Calculated properties

Crystal & Symmetry & Theory & Density [g cm⁻³] & Decomposition energy (negative if stable) [meV atom⁻¹] & E$_{coh}$ [eV per atom] \\
\hline
RbMgAuS$_{2}$ & Cmme & r²SCAN & 4.77 & 12 & 3.55 \\